r²SCAN on r²SCAN+rVV10 geometries run on amorphous phase of SiO2, reaction Si-O + NH3 → Si-NH2 + H-O of one molecule with one Si-O bond, representative scissile bond of 1.63 Å, attacked Si center 4-fold coordinated by O, departing O 2-fold by Si with a bond angle of 126° (remark: barely checked against measurements; a learned potential made the glass; other bonds change too; probably about 0.2 eV too low, to judge by coupled cluster on molecules; includes the molecule's move from another atom, where it may react more easily) finished: ETS − E(lowest state of the molecule beside the bond) = 2.03 eV
RPBE//r²SCAN+rVV10 run on otherwise clean Si(001)-(2×1) surface, reaction BH* → B* + H* (decomposition of an adsorbed fragment; the group's H moves to a surface Si atom that is two bonds from its site) bridging the two atoms of one dimer (Si and Si), cell cross-section 2.36 nm² parallel to the surface (remark: r2SCAN+rVV10 missed its lab check on barriers) finished: activation barrier = 1.68 eV, reverse activation barrier Ea(rev) = 0.98 eV